Simulation summary

| compound | symmetry | system | method | result |
|---|---|---|---|---|
| MoNb2Ti | No. 71 | - | r2SCAN | calculated VBM–CBM gap 0.00 eV |
| Ba2Ga6O11 | No. 58 | start: r²SCAN | G0W0@r²SCAN | minimum direct gap from r²SCAN-based G₀W₀ 5.40 eV; energy difference between the lowest direct and fundamental quasiparticle gaps (G₀W₀, r²SCAN starting point) 0.11 eV |
| Ca3PbS4 | Pmmm | - | HSE06 | calculated VBM–CBM gap 2.59 eV |
| Li2OSb2Ti2 | No. 139 | - | r²SCAN+rVV10 | proportion of the equilibrium crystal habit covered by {001} faces 49.5 % |
| GeHf | No. 62 | - | r2SCAN | bulk modulus 137 GPa |
| MgNb4O10 | No. 1 | - | HSE06 | calculated min. direct gap 1.32 eV; calculated Eg (with SOC) 1.25 eV |
| Al12Fe7 | No. 2 | (001) surface | r2SCAN | surface energy γ 1.83 J/m^2 |
| AgBaHoS3 | No. 12 | neutral S vacancy, S-rich | HSE06+D3 | energy of formation 2.67 eV |